First-principles data

Formula  Symmetry  System  measured  Method  Remark  Result
CaCrO3  No. 62  -  -  r2SCAN+U  -  volumetric mass density 4.44 g/cm³; energy relative to competing phases 46 meV atom⁻¹
Ho3S7Sc2  No. 8  gap: HSE06, wavelength: 365, period: 100, width: 30, height: 150  -  Meep, on PBEsol  -  ER of the wire-grid polarizer (WGP) at 365 nm 23.4 dB; transmission of the wire grid at 365 nm 68 %
Ba2Au3Si  Fmmm  -  -  Eliashberg theory (on r2SCAN's linear response, with PBEsol's spin-orbit correction)  -  Sommerfeld coefficient γ (r2SCAN, SOC-corrected where applicable) 12.53 mJ/(mol K²); anisotropic Migdal–Eliashberg critical temperature T_c (r²SCAN, SOC-corrected where applicable) 0.8 K; electron-phonon coupling parameter λ_el-ph 0.50; isotropic Migdal–Eliashberg critical temperature 0.7 K; r2SCAN London penetration depth λ_L in the clean limit, including any SOC correction 100 nm; ξ_0 (clean limit, r2SCAN + any SOC correction) 423 nm
As4Ba3Cu4  No. 12  (41-1) facet  -  r2SCAN  -  electron work function 3.33 eV
O3PaRb  No. 221  (210) facet  -  r2SCAN  -  γ_surf 1.12 J m⁻²
monoclinic MnMoO6Sr2  -  -  -  HSE06  -  maximum phonon frequency ω_max at Γ (HSE06, no NAC) 800 1/cm; integrated molar absorption coefficient of the strongest IR line at the HSE06 level 1465 km/mol per formula unit; total IR intensity per unit volume (HSE06) 97.27 km/mol per Å³; HSE06 IR intensity ratio I_max/ΣI 12 %; frequency ω of the mode with the highest IR intensity at the HSE06 level 570 1/cm
Fe4Zn5  I4/mmm  -  -  r2SCAN+DMFT at 600 K with a fixed double counting  -  sensitivity of the electrical resistivity to a factor-of-ten decrease in the assumed scattering rate 5 %; S²σ (paramagnetic, DMFT, T = 600 K) 0.3 μW/(cm K²); electronic contribution to the thermal conductivity of the paramagnetic phase at 600 K (DMFT) 9.4 W/m·K
CaN2Zn2  No. 164  -  -  r2SCAN  -  modulus of rigidity (G) 90 GPa; Young's modulus (Y) 221 GPa
Li2In5  P4/mbm  -  -  r2SCAN  -  B_0 39 GPa
In4AsP3  Amm2  -  -  HSE06, of the electrons alone, at long wavelengths  -  birefringence Δn 0.005; refraction index 3.115
HfO6V2  No. 12  -  -  r2SCANh  the magnetic order is undecided  magnetic moment per atom 0.00 μB/atom
spinel CoMn2O4  -  -  CoMn2O4 (spinel): linear thermal expansion coefficient 7 10⁻⁶/K (mean value)  r2SCAN+U, quasi-harmonic to first order  -  orientation-averaged CLTE at 300 K calculated with r²SCAN+U 7.0 ppm/°C; r2SCAN+U mean CLTE, 300 K to 1000 K 8.4 ppm/°C; r2SCAN+U Grüneisen parameter γ at 300 K 1.07; isochoric thermal pressure coefficient γ_V at 300 K from r2SCAN with a Hubbard U correction 3.10 MPa/K
Hf3N  No. 167  -  -  r2SCAN  -  intermediate-to-maximum principal plasma frequency ratio 0.68; solar-weighted absorptance of a planar surface 49 %; visible light transmission (VLT) at 200 nm film thickness 0.00 %; plasmonic FOM (−Re ε/Im ε) at 555 nm 0.00; 555 nm reflectivity 47 %; difference in %R between polarizations (λ = 555 nm) 3 points
C2Na2Pt  No. 164  -  -  HSE06  -  calculated E_g (direct) 1.00 eV
Dy3InMg  No. 63  (131) facet  -  r2SCAN  -  γ_surf 1.12 J m⁻²
Be2InN4Sb  No. 31  (010) facet  -  r2SCAN  -  E_vac − E_VBM 6.36 eV
As4Ge2Sr3  No. 14  -  -  HSE06  -  min[E_CB2(k) − E_CB1(k)] for k near the CBM (HSE06, up to 5 eV) 0.00 eV
Co15Ti2Y2  No. 166  -  -  r2SCAN+DMFT at 600 K with a fixed double counting, paramagnetic, with an assumed rate for phonons  -  electrical resistivity at 600 K from dynamical mean-field theory 84.6 μΩ·cm
Au2InMg7  No. 139  (116) facet  -  r2SCAN+rVV10  -  γ_surf 0.93 J m⁻²
MnPt  P4/mmm  -  ordered moment 4.3 μB (for Mn, atomically ordered)  r2SCAN  -  largest atomic magnetic moment 4.10 μ_B; magnetization 0.00 T; modulus of the electron spin polarization P(E_F) 0.00 %; energy gain of the FM state over the most stable alternative spin configuration -123 meV per magnetic atom
As3Sc4Se  No. 65  -  -  r2SCAN  -  electrical resistivity due to phonon scattering at 300 K in the direction of highest conductivity, calculated with r²SCAN 16.33 μΩ·cm; maximum-to-minimum directional resistivity ratio from the r²SCAN functional 1.02; Ziman resistivity ρ_e-ph at T = 77 K (r²SCAN) 1.69 μΩ·cm; phonon-limited (1/ρ)(dρ/dT) at T = 300 K from r2SCAN 0.386 % per K; Drude mean free time of electrons at 300 K from the r2SCAN functional 20.3 fs; Drude plasma frequency calculated with r2SCAN 3.83 eV
Au2GeO3  No. 36  -  -  r2SCAN  -  E_f -0.69 eV per atom
Cu2S3SeSiZn  No. 8  -  -  Boltzmann equation in r2SCAN  -  r2SCAN BTE coherent share of κ_lat at 300 K 1.70 %; r2SCAN anisotropy ratio (max/min) of the lattice thermal conductivity κ_L at 300 K 1.15; smallest principal value of the lattice thermal conductivity tensor at 300 K calculated with the r²SCAN functional 6.47 W/m·K; r2SCAN average phonon linewidth-to-frequency ratio at 300 K 2.5 %; directionally averaged lattice thermal conductivity κ_L at 300 K from the r2SCAN phonon BTE 6.82 W/m·K
Be2Pd  No. 70  -  -  r2SCAN  -  r2SCAN electron-phonon resistivity at 300 K in the lowest-resistivity direction, including any SOC correction 8.82 μΩ·cm
Hf3O8Ti  No. 121  -  -  at 1064 nm, r2SCAN carried to HSE06's gap by Miller's rule  -  largest nonlinear optical coefficient d at 1064 nm with all waves polarised in the same direction 1.21 pm/V; orientationally averaged second-order non-linear coefficient d for a 1064 nm pump 0.89 pm/V; phase-matched second-harmonic figure of merit d_eff²/n³ at a fundamental wavelength of 1064 nm 0.10 pm²/V²
In4S8Sb  No. 216  -  -  r2SCAN  -  square root of the Fermi-surface average of v_F² 5.63 10⁵ m/s
AsCuS2  No. 62  -  -  r2SCAN  -  E_f -0.22 eV per atom
In4SnTe7  No. 31  -  -  HSE06  -  calculated E_g (direct) 1.53 eV
AgGaTe2  I-42d  -  -  perturbation theory (r2SCAN)  -  electronic contribution to the dielectric constant as entered in AMSET 9.9
AgPt5Sc6  No. 71  -  -  r2SCAN  -  volumetric mass density 10.40 g/cm³; energy relative to competing phases 9 meV atom⁻¹; cohesive energy (E_coh) 5.77 eV per atom; DOS at the Fermi level 0.64 per eV per atom
As3Sn4  No. 166  -  -  rev-vdW-DF2  -  magnetic moment per atom 0.00 μB/atom
Be2P4SiSn  No. 82  -  -  r2SCAN  -  mean atomic volume 18.2 A^3/atom